{"compound": "LiGaSi2O6 clinopyroxene", "space_group": "C2/c, no. 15", "method": "HSE", "calculated band-gap energy [eV]": 6.5}
{"compound": "Ca1 Ni4 O8", "space_group": "R-3m, no. 166", "method": "r2SCAN+U+rVV10", "crystal density [g/cc]": 4.37, "energy relative to the most stable decomposition products [meV per atom]": 46}
{"compound": "Ge1 O8 Ti3", "space_group": "C222, no. 21", "method": "HSE", "calculated Eg^dir [eV]": 4.07, "calculated band gap including spin-orbit coupling [eV]": 4.05, "crystal density [g/cc]": 4.29, "energy relative to the most stable decomposition products [meV per atom]": 27}
{"compound": "Cr7 Cs24 Mo1 O28", "space_group": "P1, no. 1", "method": "HSE", "crystal density [g/cc]": 4.70}
{"compound": "CuV2O6", "space_group": "P-1", "method": "r²SCAN", "calculated Eg^dir [eV]": 1.72}
{"compound": "Ag1 Ga5 Se8", "space_group": "Amm2, no. 38", "method": "r2SCAN+rVV10", "formation energy [eV per atom]": -0.6}
{"compound": "ScCr8Ti7F48", "space_group": "P-1", "method": "r2SCAN+U", "atomic volume [Å3/atom]": 13}
{"compound": "As1 In1 S3", "space_group": "Cmc2_1, no. 36", "system": "neutral S vacancy", "method": "HSE06+D3", "change in net magnetic moment per vacancy [μB]": 0.00}